DFT results

HISS gives interstitial H near the interface of amorphous Al2O3 on amorphous SiO2 (1.5 Å into the amorphous SiO2 from interface 2, bonded to 1 O at charge +1, bonded to 1 Al at charge -1) (remark: one site in one model; a metastable level in HSE06; the same calculation in HSE06 missed its lab check) a transition level above valence band of amorphous Al2O3 (+1/0) of 6.46 eV.